DFT results

## Ba2NH (space group R-3m)
r²SCAN results
barium phonon band centre: 84 cm-1
nitrogen phonon band centre: 235 cm-1
hydrogen phonon band centre: 561 cm-1

## ordered BeSe0.5S0.5 (space group P-4m2, no. 115)
r²SCAN results
frequency of the highest polar LO mode: 624 cm-1

## Nd4O4Se3 (space group Amm2), holes
HSE06 results
S at carrier concentration 1e+18 cm⁻³ and T = 900 K: 726 uV/K
S at carrier concentration 1e+19 cm⁻³ and T = 900 K: 528 uV/K
S at carrier concentration 1e+20 cm⁻³ and T = 900 K: 330 uV/K
S at carrier concentration 1e+21 cm⁻³ and T = 900 K: 131 uV/K

## Ge(SeO3)2 (space group Pa-3, no. 205)
r²SCAN results
ΔE_hull: 5 meV per atom
cohesive energy (E_coh): 4.00 eV atom⁻¹
calculated density: 4.57 g cm⁻³
expt.: density = 4.64 g/cm³ (β, cubic, single crystal, X-ray density from lattice parameters)

## Cs2AlP3O10 (space group P21/c, no. 14), 300 K
r²SCAN results
phonon thermal conductivity (κ_ph): 0.68 W/(m K)
lattice thermal conductivity κ_pure of isotopically pure material: 0.68 W/(m K)
lattice thermal conductivity at a grain size of 100 nm: 0.64 W/(m K)
lattice heat diffusivity: 0.41 mm²/s
isochoric heat capacity per unit volume: 1.67 MJ/(m³ K)
mode-heat-capacity-weighted average anharmonic linewidth as a percentage of frequency: 3.2

## Hf2Pt2InBi (space group I-42d, no. 122), 300 K
r²SCAN results
frequency at 50% cumulative lattice thermal conductivity: 45 cm-1
frequency at 90% cumulative lattice thermal conductivity: 104 cm-1

## MgTiRhGa (space group F-43m, no. 216)
r²SCAN results
specific isochoric heat capacity c_v at T = 298 K: 0.371 J/g·K

## SrSiTeO6 (space group P312, no. 149), 600 K
r²SCAN results
median phonon MFP for thermal transport: 15 nm
median velocity of the phonons responsible for heat conduction: 3.4 km s⁻¹
median heat-carrier lifetime: 5.0 ps